Simulation summary

Within r²SCAN+U, V2F5 in C2 is found to have a calculated band-gap energy of 0.00 eV.
Li2AuBr3 in C222, no. 21 was studied in HSE, where its magnetic moment equals 0.00 Bohr magnetons per atom.
CoNiB2 in I41md was studied in GGA-PBE, where its density ρ equals 7.27 g/cm3, its E_coh equals 5.88 eV per atom and its DOS at E_F equals 0.31 per eV per atom.
La2NiMnO6 in Fm-3m, no. 225 was studied in r²SCAN, where its density ρ equals 7.10 g/cm3, its energy above the convex hull of competing phases equals 29 meV atom⁻¹ and its E_coh equals 6.09 eV per atom.